DFT results

With r²SCAN, we obtain for In1 K1 P1 Sb3 [Pnma, No. 62] a formation energy of -0.28 eV per atom.
With r²SCAN, we obtain for S6 Sb1 Y6 [R-3, No. 148] a formation energy of -2.17 eV per atom.
Calculations on Ba1 Ni2 [P21/m, No. 11] with r2SCAN+rVV10 yield a formation energy of 0.09 eV per atom.
Calculations on In3 Se4 [C2/m, No. 12] with r²SCAN yield a formation energy of -0.62 eV per atom.
With r²SCAN, we obtain for Hg1 Si1 Sr4 [Pmn21, No. 31] a formation energy of -0.39 eV per atom.
With r²SCAN, we obtain for Tl2Zn3Te4 [C2/c] a formation energy of -0.46 eV per atom.
Calculations on Ba4 Bi3 Hg1 O12 [P4/m, No. 83] with r2SCAN+rVV10 yield a formation energy of -1.95 eV per atom.
Calculations on LaZnSiH [P4/nmm] with HSE06 yield a formation energy of -0.65 eV per atom.